{"formula": "gaseous MoCl2(NCMe)", "case": "name: (acetonitrile)dichloromolybdenum", "xc": "PBE0-D3(BJ)//ωB97X-D3(BJ)", "remark": "the singlet is spin-contaminated, so the true gap is probably about twice this", "electronic energy of the singlet state with respect to the triplet state [eV]": 0.31}
{"formula": "amorphous In2O3", "case": "O atom (bonded to 4 In at 2.05 to 2.30 Å), defect-free, quenched sample 1", "xc": "r²SCAN with semicore states", "remark": "such values missed their lab check; a learned potential made the glass", "¹⁷O quadrupole coupling C_Q (eQV_zz/h) [MHz]": 2.18}
{"formula": "a-In-Zn-O (cation ratio In:Zn = 1:5)", "case": "O vacancy (charge +1; the missing O was bonded to 4 Zn; nearest metals Zn at 1.8 Å, Zn at 2.1 Å, Zn at 2.3 Å, Zn at 2.6 Å and Zn at 3.6 Å)", "xc": "HSE06 on r²SCAN geometries", "remark": "not checked against measurements; a learned potential made the glass; it may ionize in a larger cell; this form is never the stable one in HSE06", "standard deviation of the full EPR spectrum due to In, Ga and H hyperfine splittings [mT]": 5.9, "rms width of the whole ESR spectrum from In, Ga and H hyperfine coupling with the dominant nucleus omitted [mT]": 3.7, "participation ratio (PR) of the spin density as a fraction of a roughly 150-atom cell": 0.075}
{"formula": "O vacancy near the amorphous-Al2O3/bixbyite-In2O3(001) interface", "case": "0.0 Å into the bixbyite In2O3 from interface 1, total charge +2, reaction: H in the O vacancy + H on a nearby anion → the vacancy + H2", "xc": "r²SCAN + harmonic transition-state theory", "remark": "one path at one site in one model; only H's modes are counted; no tunnelling; not checked against measurements", "forward-rate isotope ratio, H over D, at T = 125 °C": 1.9, "forward-rate isotope ratio, H over D, at T = 400 °C": 1.6, "reverse H/D kinetic isotope effect at 125 °C": 1.3, "reverse H/D kinetic isotope effect at 400 °C": 1.5}
{"formula": "elementary step MoF6* + Si* → MoF5* + SiF* on Mo(110)", "xc": "harmonic transition-state theory on rev-vdW-DF2", "remark": "this method missed its lab check on barriers; only an estimate, as no saddle converged; further bonds break past the saddle", "lg(k_rev/s⁻¹) at 300 °C, site-normalised, unit coverages": -9.8}
{"formula": "a-In–Ga–Zn–O with cation ratio In:Ga:Zn = 2:3:1", "case": "O atom (bonded to 2 In and 1 Ga; 3.96 Å from the defect) at an O vacancy (charge +2; the missing O was bonded to 1 In and 2 Ga; nearest metals In at 2.2 Å, Ga at 2.2 Å, Ga at 2.3 Å, In at 3.4 Å and Zn at 3.4 Å)", "xc": "DFT-r2SCAN", "remark": "not checked against measurements; a learned potential made the glass; without the cell's charged background, about 0.2 eV higher per unit of positive charge; with the core hole its sign may differ", "O 1s XPS binding energy shift (initial-state approximation) referenced to the mean of all O sites in the defect-free film [eV]": 0.20, "defect-induced initial-state shift in the O 1s binding energy of the same atom [eV]": 0.34}
{"formula": "4-layer stack of H-MoTe2 in AbA BcB CbC BcB stacking", "case": "sites lettered from the bottom, anions in capitals", "xc": "r²SCAN+rVV10", "interplanar spacing across the van der Waals gap between layers 1 and 2 from the bottom [Å]": 3.569, "interplanar spacing across the van der Waals gap between layers 2 and 3 from the bottom [Å]": 3.524, "interplanar spacing across the van der Waals gap between layers 3 and 4 from the bottom [Å]": 3.529}
{"formula": "RuO4 on clean Si(100)-p(2×2) with buckled dimers", "case": "coverage 0.85 per nm², reacted: 4 of its O on 1 Si, inserted into a surface bond, and in the surface 1 Si-Si bond opened", "xc": "r²SCAN+rVV10", "shortest bond from adsorbate O to surface Si [Å]": 1.60}
{"formula": "gas-phase reaction Si(iBu)Cl3 → SiHCl3 + Me2C=CH2", "xc": "CCSD(T)//PBE0-D3(BJ)", "remark": "not checked against measurements", "298 K reaction enthalpy [kJ/mol]": 123.2}
{"formula": "zincblende SiGe", "case": "C_Si-Vac_Si complex, an ordered alloy, net spin 1 μB at charge +1 and 0 μB at charge 0", "xc": "DFT-r2SCAN", "remark": "the same atoms are lower as another defect; the spin is unsure; may be a broken-symmetry spin state; one charge would lose its carrier to a band; the carrier changes its orbital on the way; such barriers missed their lab check, and real ones can be far lower", "Marcus barrier for conduction-band electron capture by the +1 charge state [eV]": 2.07, "activation barrier for capture of a hole at charge 0, Marcus model [eV]": 0.05}
{"formula": "reaction [In(OH)3(H2O)3] (octahedral, singlet) → [In(OH)3(H2O)2] (trigonal bipyramidal, singlet) in water", "case": "balanced by liquid water", "xc": "LC-ωPBE-D3(BJ)/SMD//B3LYP-D4 with no outer waters", "remark": "not checked against measurements", "ΔG° at 25 °C [kJ/mol]": -9.5}
{"formula": "Pb2Ag5O6", "sg": "P-31m", "case": "r2SCAN structure", "xc": "PBEsol + Boltzmann transport with a constant mean free path", "remark": "the same calculation in r2SCAN missed its lab check", "low-field Hall coefficient R0 for H ∥ a at T = 295 K [×10⁻¹⁰ m³/C]": -7.04, "ordinary weak-field Hall coefficient at 295 K with the field along the c axis (negative for electron-like carriers) [×10⁻¹⁰ m³/C]": -12.8, "ordinary Hall effect (OHE) coefficient averaged over orientations at 295 K (weak field, negative for electrons) [×10⁻¹⁰ m³/C]": -8.94}
{"formula": "alpha-quartz SiO2", "sg": "P3221", "case": "Ga on Si's site next to P on Si's site, charge -1, spin 1/2, about C1 symmetry, nucleus: P with 4 O at 1.54 to 1.70 Å, part of the defect and with the most spin", "xc": "DD-PBE0 on HSE06 geometries", "remark": "this charge is never the stable one; the isotropic part lacks core polarization", "isotropic ³¹P hyperfine coupling constant [MHz]": 3225, "b(³¹P) (A∥ = a + 2b) [MHz]": 148}
{"formula": "nickel monoaluminide (NiAl)", "sg": "Pm-3m", "case": "V_Ni–Cl complex", "xc": "RPBE on rescaled r²SCAN geometries", "remark": "not checked against measurements; the small cell strains the interstitial, raising its energy", "log₁₀ cv for 50% Cl trapping at 100 °C (cv in vacancies per host atom)": -39.8, "log₁₀ cv for 50% Cl trapping at 400 °C (cv in vacancies per host atom)": -22.3, "log₁₀ cv for 50% Cl trapping at 800 °C (cv in vacancies per host atom)": -14.3}
{"formula": "wurtzite GaN with 33.3% Y on the cation sublattice", "case": "(0001) film at +1% biaxial strain, one quasi-random Ga32Y16N48 cell", "xc": "r²SCAN+rVV10", "mean Z*⊥(Ga), perpendicular to c [e]": 2.73, "mean Z*zz of Ga (z ∥ c) [e]": 2.78, "mean Z*⊥(Y), perpendicular to c [e]": 3.17, "mean Z*zz of Y (z ∥ c) [e]": 3.48, "mean Z*⊥(N), perpendicular to c [e]": -2.88, "mean Z*zz of N (z ∥ c) [e]": -3.01}
{"formula": "second intermediate in the aqueous cleavage of the Si-N bond of Si(SiH3)(NH2)2-NHSiH3 (a cluster model of silicon-rich nitride) by F⁻", "case": "3 further explicit waters, etchant at 1 mol/L, associative path; at this point: adduct", "xc": "ωB97M-V/SMD//B3LYP-D4", "Si-N WBO (bond to leaving group)": 0.40, "IAO partial charge of the central Si [e]": 1.44, "IAO partial charge of the leaving nitrogen atom [e]": -0.97, "Wiberg bond index (WBI) for the new Si-F bond": 0.46}
{"formula": "Pt3Sb2", "sg": "Ibam", "case": "r2SCAN structure, axes c < a < b", "xc": "DFT-r2SCAN", "Fermi velocity averaged over the Fermi surface [×10⁵ m/s]": 7.36}
{"formula": "the gas-phase reaction HfCpCl3 + Si(OH)2(OSiH3)2 → Hf(OSi(OH)(OSiH3)2)CpCl2 + HCl", "case": "second reactant: a molecular model of a geminal silanol; surface modeled: silica", "xc": "PW6B95-D3(BJ)//ωB97X-D3(BJ)", "remark": "not checked against measurements", "ΔHr(T = 298 K) [kJ/mol]": -12.2}
{"formula": "pseudomorphic Nb on Ti(0001)", "xc": "r²SCAN+rVV10", "minimum principal in-plane strain of the film relative to its bulk bcc (110) plane (tension positive) [%]": -11.1, "algebraically larger principal epitaxial strain, with the film's own bcc (110) as the unstrained reference (tensile positive) [%]": 8.9, "εxx = εyy relative to fcc (111) at equal atomic volume (positive = tension) [%]": -0.2}
{"formula": "wurtzite AlN with 16.7% Mg and 8.33% Ta on the cation sublattice", "case": "(0001) film at +1% biaxial strain, one quasi-random Al36Mg8Ta4N48 cell", "xc": "DFT (LDA)", "remark": "not checked against measurements", "a [Å]": 3.195, "c-axis lattice parameter [Å]": 4.940}
{"formula": "oxidation of the Si–Si bond in the silicon cluster model SiH2(OH)–SiH2F by aqueous peracetic acid", "case": "3 further explicit waters, etchant at 1 mol/L, multistep oxidation", "xc": "ωB97M-V/SMD//B3LYP-D4", "remark": "this method missed its lab check; the change with temperature is unreliable", "Δ‡G at 80 °C (greatest increase from the reactants or any preceding local minimum) [kJ/mol]": 75.5, "per-bond log10 TST rate (rate in s⁻¹) for 1 M etchant at T = 80 °C": 1.7}
{"formula": "amorphous Al2O3 with 7.2 OH per 100 Å² of surface", "case": "Hf(NO3)4 adsorbed, 1.11 nm² cell, gas at 10 Pa", "xc": "transition-state theory on ωB97M-V//r²SCAN+rVV10", "remark": "not checked against measurements; includes a surface proton's move; one patch of a glass that a learned potential made; the slab has a lower form", "log10 of the equilibrium fractional coverage by the intact molecule at 250 °C, ignoring reactions": 0.0}
{"formula": "neutral Ti atom interacting with a neutral I atom in vacuum", "case": "lowest electronic state found, classical scattering by the repulsive part of the potential, by centre-of-mass energy", "xc": "scalar-relativistic LDA", "remark": "not checked against measurements", "transport cross section at 100 eV [Å²]": 4.76, "transport cross section at 300 eV [Å²]": 2.90, "transport cross section at 1000 eV [Å²]": 1.47, "transport cross section at 3000 eV [Å²]": 0.753}
{"formula": "unsupported (110) nanosheet comprising 8 cationic layers of orthorhombic Pca21-HfO2", "case": "polar axis c, with 3 × (O replaced by NH) on each face per 36 Å² cell", "xc": "r²SCAN+rVV10", "remark": "not checked against measurements", "effective CN in cation plane 1, numbered from the surface inward and averaged over both faces": 5.3, "effective CN in cation plane 2, numbered from the surface inward and averaged over both faces": 5.9, "effective CN in cation plane 3, numbered from the surface inward and averaged over both faces": 6.8, "effective CN in cation plane 4, numbered from the surface inward and averaged over both faces": 6.7}
{"formula": "bare Ru(0001)", "case": "Si atom (bonded to H and 3 N) of intact adsorbed SiH(NMe2)3, coverage 0.99 per nm²", "xc": "r²SCAN+rVV10", "remark": "at best metastable, as a reacted form is lower", "d(Si–H) [Å]": 1.52, "d(Si–N) [Å]": 1.80, "z − z(top heavy atom of the adsorbate-free surface) [Å]": 2.6}
{"formula": "Al2O3 on InGaZnO4 (both amorphous)", "case": "O atom (bonded to 1 H at 0.99 Å, 1 Ga at 1.90 Å and 1 Zn at 1.99 Å; bonded to the added H; 2.2 Å into the amorphous InGaZnO4 from the interface) at a Ga vacancy with added 2 H (charge +1; 2.0 Å into the amorphous InGaZnO4 from the interface) in a stack", "xc": "HSE06 ΔSCF", "remark": "atoms' shifts narrowly missed their lab check; one small model of the interface; includes a wider rearrangement of the stack; a lower structure may be missing", "oxygen 1s binding energy minus its average over the interior of the amorphous InGaZnO4 lacking the defect [eV]": 1.85}
{"formula": "Se-site Bi in free-standing 1T-PtSe2 single layer", "xc": "DFT-HSE06", "remark": "a hybrid suits the metal reservoir poorly; not checked against measurements", "formation energy in the 0 charge state from solid Bi and solid Se [eV]": 1.28}
{"formula": "amorphous In-Ga-Zn oxide (In:Ga:Zn = 2:1:1)", "case": "O atom (bonded to 3 In and 1 Zn; 3.25 Å from the defect) at interstitial H (charge -1; as a hydroxyl; nearest metals Ga at 2.3 Å, Zn at 2.5 Å, In at 2.7 Å, In at 2.8 Å and Zn at 2.8 Å)", "xc": "HSE06 on r²SCAN geometries", "remark": "such values missed their lab check; a learned potential made the glass; it may ionize in a larger cell; metals trap two of the electrons, and in HSE06 such forms are almost never as stable as charge +1; includes a lasting rearrangement of the glass", "¹⁷O quadrupole coupling C_Q (eQV_zz/h) [MHz]": 3.79}
{"formula": "gaseous Mo(NtBu)(NMe2)", "case": "name: (tert-butylimido)(dimethylamido)molybdenum", "xc": "r²SCAN-D4//ωB97X-D3(BJ)", "remark": "not checked against measurements; an electronic state is unsure", "vertical IP [eV]": 6.77}
{"formula": "gas-phase electron-impact dissociative ionization ZnHF + e⁻ → H⁺ + ZnF + 2e⁻", "xc": "B2GP-PLYP-D3(BJ)//ωB97X-D3(BJ)", "remark": "not checked against measurements", "thermochemical onset at 0 K [eV]": 16.93}
{"formula": "gas-phase dissociative ionization e⁻ + SbH2(SiMe3) → SbH(SiMe3) + H⁺ + 2 e⁻", "xc": "CCSD(T)//ωB97X-D3(BJ)", "remark": "not checked against measurements", "thermochemical onset at 0 K [eV]": 16.37}
{"formula": "dissociation of cyclo[CH(O)CHCH2CH2CHCH]* into chd* and O* on the Rh(211) surface", "case": "chd: 1,3-cyclohexadiene", "xc": "harmonic transition-state theory on optB88-vdW//rev-vdW-DF2", "remark": "the same calculation in rev-vdW-DF2 missed its lab check on barriers", "base-10 logarithm of the forward reaction rate constant in s⁻¹ at 200 °C": 8.4, "base-10 logarithm of the forward reaction rate constant in s⁻¹ at 300 °C": 9.2, "base-10 logarithm of the forward reaction rate constant in s⁻¹ at 400 °C": 9.8, "lg(k_rev/s⁻¹) at 300 °C, site-normalised, unit coverages": -4.1}